{"compound": "Na2Lu3(TeO3)4I3", "space_group": "P2/c", "method": "r²SCAN", "formation energy from the elements [eV atom⁻¹]": -2.1}
{"compound": "YRhSn2", "space_group": "Cmcm", "method": "r²SCAN", "formation energy from the elements [eV atom⁻¹]": -0.8}
{"compound": "TaNb4Mo5", "space_group": "P4/mmm", "method": "r²SCAN", "formation energy from the elements [eV atom⁻¹]": -0.1}
{"compound": "Na3LiCoTeO6", "space_group": "C2", "method": "r²SCAN+U", "formation energy from the elements [eV atom⁻¹]": -1.8}
{"compound": "Ba3TiAs4", "space_group": "Pnma", "method": "r²SCAN+rVV10", "formation energy from the elements [eV atom⁻¹]": -1.2}
{"compound": "Rb3Ba2USe6", "space_group": "C2/m", "method": "r²SCAN+rVV10", "formation energy from the elements [eV atom⁻¹]": -1.8}
{"compound": "Y5Ni2In", "space_group": "I4/mcm", "method": "r²SCAN", "formation energy from the elements [eV atom⁻¹]": -0.4}
{"compound": "ScRh2", "space_group": "Fd-3m", "method": "r²SCAN", "formation energy from the elements [eV atom⁻¹]": -0.7}
{"compound": "La3Sc2Ag3", "space_group": "Immm", "method": "r²SCAN", "formation energy from the elements [eV atom⁻¹]": -0.2}
{"compound": "EuCo2(AsO4)2", "space_group": "R-3", "method": "r²SCAN+U", "formation energy from the elements [eV atom⁻¹]": -1.8}
{"compound": "Hg2P2O7·2H2O", "space_group": "P-1", "method": "r²SCAN", "formation energy from the elements [eV atom⁻¹]": -1.5}
{"compound": "NiCrSe2", "space_group": "P2_1/c", "method": "r²SCAN+rVV10", "formation energy from the elements [eV atom⁻¹]": -0.5}
{"compound": "MnPd12Zn3", "space_group": "P4/mmm", "method": "r²SCAN", "formation energy from the elements [eV atom⁻¹]": -0.3}
{"compound": "C5H10Br2O2", "space_group": "P2_1/c", "method": "r²SCAN+rVV10", "formation energy from the elements [eV atom⁻¹]": -0.4}
{"compound": "ScCo4B4", "space_group": "P4_2/nmc", "method": "r²SCAN", "formation energy from the elements [eV atom⁻¹]": -0.4}
{"compound": "K3DyHo2O6", "space_group": "C2/m", "method": "r²SCAN", "formation energy from the elements [eV atom⁻¹]": -3.1}